compound  symmetry  theory  result
Mg4Ca3  P6_3/m, hexagonal  MEAM (force field)  shear modulus (Hill average) 5.94 GPa; Young's modulus (Hill average) 16.73 GPa; elastic constant C11 38.69 GPa; elastic constant C12 32.74 GPa; elastic constant C13 18.42 GPa; elastic constant C33 54.76 GPa
Rh2MgSi  Cmcm, orthorhombic  PET-OMat-S (machine-learned potential)  shear modulus (Hill average) 61.95 GPa; Young's modulus (Hill average) 161.3 GPa; Poisson's ratio (Hill average) 0.302; longitudinal speed of sound in a polycrystal 5.441 km/s; transverse speed of sound in a polycrystal 2.900 km/s; elastic Debye temperature 395.1 K
Nb4Ta3  I4/mmm, tetragonal  SevenNet-l3i5 (machine-learned potential)  shear modulus (Hill average) 10.99 GPa; Young's modulus (Hill average) 32.34 GPa; elastic constant C11 233.5 GPa; elastic constant C12 162.1 GPa; elastic constant C13 162.0 GPa; elastic constant C33 233.3 GPa
ordered Mg0.5Hg0.5Se  Cm, monoclinic  PBEsol  shear modulus (Hill average) 14.45 GPa; Young's modulus (Hill average) 39.45 GPa; Poisson's ratio (Hill average) 0.365; longitudinal speed of sound in a polycrystal 3.432 km/s; transverse speed of sound in a polycrystal 1.581 km/s; elastic Debye temperature 175.7 K